bare W(110), MoF6 adsorbed on a full inhibitor layer of aniline (bound by aniline → C6H6N* + ½ H2; 2.0 per nm²), 1.48 nm² cell, gas at 10 Pa by transition-state theory on rev-vdW-DF2//r2SCAN+rVV10 (remark: not checked against measurements; with estimated vibrations) → log10(equilibrium coverage) of the molecularly adsorbed species at 400 °C, as a fraction of sites and with reactions neglected 0.0
bare C54-TiSi2(001), HfCl4 adsorbed on a full inhibitor layer of acetylacetone (enol) (bound by Hacac → C5H7O2* + H*; 2.6 per nm²), less one molecule per cell,, 1.57 nm² cell, gas at 10 Pa by transition-state theory on rev-vdW-DF2//r2SCAN+rVV10 (remark: not checked against measurements; the slab has a lower form; with estimated vibrations) → log10(equilibrium coverage) of the molecularly adsorbed species at 250 °C, as a fraction of sites and with reactions neglected 0.0
amorphous SiO$_2$ with 4.1 OH/nm², MoO2Cl2 adsorbed on a full inhibitor layer of butyl(dimethylamino)dimethylsilane (bound by SiMe2(nBu)(NMe2) + H* → SiC6H15* + C2H7N; 2.1 per nm²), 1.45 nm² supercell, gas pressure 10 Pa by transition-state theory on rev-vdW-DF2//r2SCAN+rVV10 (remark: not checked against measurements; one patch of a glass that a learned potential made; the slab has a lower form; with estimated vibrations) → log10(equilibrium coverage) of the molecularly adsorbed species at 400 °C, as a fraction of sites and with reactions neglected -9.9
bare Pt(111) surface, HfCl4 adsorbed on a full inhibitor layer of bis(dimethylamino)dimethylsilane (bound by SiMe2(NMe2)2 → SiC6H17N2* + ½ H2; 1.2 per nm²), 1.67 nm² supercell, gas pressure 10 Pa by transition-state theory on optB88-vdW//r2SCAN+rVV10 (remark: not checked against measurements; with estimated vibrations) → log10(equilibrium coverage) of the molecularly adsorbed species at 250 °C, as a fraction of sites and with reactions neglected 0.0
amorphous HfO$_2$ with 6.7 OH/nm², HfCl4 adsorbed on a full inhibitor layer of 2,2,6,6-tetramethyl-3,5-heptanedione (enol) (bound by Hthd + OH* → C11H19O2* + H2O; 1.7 per nm²), 1.19 nm² supercell, gas pressure 10 Pa by transition-state theory on optB88-vdW//r2SCAN+rVV10 (remark: not checked against measurements; one patch of a glass that a learned potential made; with estimated vibrations) → log10(equilibrium coverage) of the molecularly adsorbed species at 250 °C, as a fraction of sites and with reactions neglected -7.8
bare Mo(110) surface, Mo(CO)6 adsorbed on a full inhibitor layer of 1,2,4-triazole (bound by triazole → C2H3N3*; 2.6 per nm²), 1.54 nm² supercell, gas pressure 10 Pa by transition-state theory on rev-vdW-DF2//r2SCAN+rVV10 (remark: not checked against measurements; with estimated vibrations) → log10(equilibrium coverage) of the molecularly adsorbed species at 250 °C, as a fraction of sites and with reactions neglected -8.7
OH/NH-covered β-Si$_3$N$_4$(0001), with 6.0 OH nm⁻² and 6.0 NH nm⁻², HfCl4 adsorbed on a full inhibitor layer of (dimethylamino)trimethylsilane (bound by SiMe3(NMe2) + H* → SiC3H9* + C2H7N; 2.0 per nm²), 1.50 nm² supercell, gas pressure 10 Pa by transition-state theory on optB88-vdW//r2SCAN+rVV10 (remark: not checked against measurements; the slab has a lower form; with estimated vibrations) → log10(equilibrium coverage) of the molecularly adsorbed species at 250 °C, as a fraction of sites and with reactions neglected -9.2
bare Co(0001) surface, bis(cyclopentadienyl)cobalt adsorbed on a full inhibitor layer of acetylacetone (enol) (bound by Hacac → C5H7O2* + ½ H2; 2.7 per nm²), less one molecule per cell,, 1.47 nm² supercell, gas pressure 10 Pa by transition-state theory on rev-vdW-DF2//r2SCAN+rVV10 (remark: not checked against measurements; with estimated vibrations) → log10(equilibrium coverage) of the molecularly adsorbed species at 250 °C, as a fraction of sites and with reactions neglected -2.7
bare Ru(0001) surface, Hf(NO3)4 adsorbed on a full inhibitor layer of (dimethylamino)trimethylsilane (bound by SiMe3(NMe2) → SiC5H14N* + ½ H2; 1.9 per nm²), 1.57 nm² supercell, gas pressure 10 Pa by transition-state theory on rev-vdW-DF2//r2SCAN+rVV10 (remark: not checked against measurements; it binds more strongly between the inhibitors; the adsorbed precursor is ionized, so this holds only at about one per cell; with estimated vibrations) → log10(equilibrium coverage) of the molecularly adsorbed species at 250 °C, as a fraction of sites and with reactions neglected -10.8
hydroxylated m-ZrO$_2$(-111) with 4.5 × 10¹⁴ bridging OH/cm², tetrakis(dimethylamido)hafnium adsorbed on a full inhibitor layer of butanal (bound by butanal + H* → C4H9O*; 3.0 per nm²), 1.33 nm² supercell, gas pressure 10 Pa by transition-state theory on optB88-vdW//r2SCAN+rVV10 (remark: not checked against measurements; with estimated vibrations) → log10(equilibrium coverage) of the molecularly adsorbed species at 250 °C, as a fraction of sites and with reactions neglected -6.1
bare Cu(111) surface, tetrakis(dimethylamido)hafnium adsorbed on a full inhibitor layer of 3-hexyne (bound by hexyne → C6H9* + ½ H2; 2.7 per nm²), less one molecule per cell,, 1.48 nm² supercell, gas pressure 10 Pa by transition-state theory on rev-vdW-DF2//r2SCAN+rVV10 (remark: not checked against measurements; with estimated vibrations) → log10(equilibrium coverage) of the molecularly adsorbed species at 250 °C, as a fraction of sites and with reactions neglected -8.8
amorphous Ta$_2$O$_5$ with 4.7 OH/nm², tris(acetylacetonato)ruthenium adsorbed, 1.27 nm² supercell, gas pressure 10 Pa by transition-state theory on r2SCAN+rVV10 (remark: not checked against measurements; crowded by its periodic images; one patch of a glass that a learned potential made; the slab has a lower form) → log10(equilibrium coverage) of the molecularly adsorbed species at 250 °C, as a fraction of sites and with reactions neglected -0.3
amorphous Al2O3 with 7.2 OH per nm², bis(tert-butylimido)bis(dimethylamido)molybdenum adsorbed on a full inhibitor layer of bis(dimethylamino)dimethylsilane (bound by SiMe2(NMe2)2 + H* → SiC4H12N* + C2H7N; 1.8 per nm²), less one molecule per cell,, 1.11 nm² cell, gas at 10 Pa by transition-state theory on r2SCAN+rVV10 (remark: not checked against measurements; crowded by its periodic images; it binds more strongly between the inhibitors; one patch of a glass that a learned potential made; rates may be too high at low temperature; the slab has a lower form; with estimated vibrations) → log10(equilibrium coverage) of the molecularly adsorbed species at 250 °C, as a fraction of sites and with reactions neglected -4.6
Cu2O(100) with 5.6 bridging OH per nm² (a model of copper's native oxide), trimethylaluminium adsorbed, 1.43 nm² cell, gas at 10 Pa by transition-state theory on rev-vdW-DF2//r2SCAN+rVV10 (remark: not checked against measurements) → log10(equilibrium coverage) of the molecularly adsorbed species at 250 °C, as a fraction of sites and with reactions neglected -3.3
Si(100)-(2×1) with H-Si-Si-H surface dimers (one H per dimer atom), tricarbonyl(trimethylenemethane)ruthenium adsorbed, 1.18 nm² supercell, gas pressure 10 Pa by transition-state theory on r2SCAN+rVV10 (remark: not checked against measurements) → log10(equilibrium coverage) of the molecularly adsorbed species at 250 °C, as a fraction of sites and with reactions neglected -10.0
amorphous TiO$_2$ with 4.1 OH/nm², tricarbonyl(trimethylenemethane)ruthenium adsorbed on a full inhibitor layer of (dimethylamino)trimethylsilane (bound by SiMe3(NMe2) + H* → SiC3H9* + C2H7N; 3.4 per nm²), less one molecule per cell,, 1.46 nm² supercell, gas pressure 10 Pa by transition-state theory on HSE06-D3(BJ)//r2SCAN+rVV10 (remark: not checked against measurements; one patch of a glass that a learned potential made; with estimated vibrations) → log10(equilibrium coverage) of the molecularly adsorbed species at 250 °C, as a fraction of sites and with reactions neglected -8.0
disordered RuO$_2$/Ru(0001) with 3.8 OH nm⁻², a stand-in for ruthenium's native oxide, HfCl4 adsorbed on a full inhibitor layer of acetic acid (bound by AcOH + OH* → C2H3O2* + H2O; 3.8 per nm²), less one molecule per cell,, 1.57 nm² supercell, gas pressure 10 Pa by transition-state theory on rev-vdW-DF2//r2SCAN+rVV10 (remark: not checked against measurements; a better pose may have been missed; its electronic state is in doubt; one patch of a glass that a learned potential made; the reference layer relaxed to a lower form; with estimated vibrations) → log10(equilibrium coverage) of the molecularly adsorbed species at 250 °C, as a fraction of sites and with reactions neglected -1.6